Q: What does DFT-PBEsol give for WMo<sub>2</sub>Hf<sub>3</sub>C<sub>3</sub>N<sub>3</sub> (space group P31m) ((0001) in-plane biaxial strain of +1%)?
A: The density of states within about 0.4 eV of the Fermi level is 0.370 states/eV per atom, the energy relative to the unstrained cell is 4.555 meV/atom and the mean in-plane stress, positive in tension is 6.759 GPa.

Q: What does DFT-PBE give for Nb<sub>2</sub>C (space group P-3m1) (strained +2.25% in shear between [11-20] and [0001])?
A: The mean distance to the nearest neighbour is 2.192 Å, the shortest distance from Nb to its first shell of neighbours is 2.192 Å and the longest distance from Nb to its first shell of neighbours is 2.197 Å.

Q: What does GFN1-xTB (tight binding) give for AlGaP<sub>2</sub> (space group R3m)?
A: The lowest optical phonon at the zone centre (negative if imaginary) is 82.42 cm⁻¹.

Q: What does DFT-PBE give for MnSO<sub>4</sub> (space group Cmcm) ([010] axis strained uniaxially by +0.8%)?
A: The net moment is 0.83 μB/atom.

Task: estimate the rev-vdW-DF2 result for MoNb<sub>3</sub>S<sub>2</sub>Se<sub>6</sub> (space group P3m1) (remark: doubtful).
Answer: density of states within about 0.4 eV of the Fermi level 0.555 states/eV per atom

Q: What does DFT-PBEsol give for ZrTi2N3 (space group I4/mmm) (-1.5% uniaxial strain along [100])?
A: The volume is 10.2 Å³/atom.

Q: What does DFT-PBE give for In<sub>5</sub>As<sub>2</sub>Sb<sub>3</sub> (space group R3m) (pressure: 1 GPa)?
A: The lattice constant a is 4.538 Å, the lattice constant c is 55.43 Å, the density is 5.489 g/cm³, the mean distance to the nearest neighbour is 2.745 Å, the shortest distance from Sb to its first shell of neighbours is 2.810 Å and the longest distance from Sb to its first shell of neighbours is 2.861 Å.

Task: estimate the HSEsol result for Bi<sub>2</sub>Te<sub>3</sub> (space group C2/c).
Answer: computed smallest direct gap 0.720 eV
Measurements on Bi2Te3 (R-3m) find a smallest direct gap of 0.18 eV.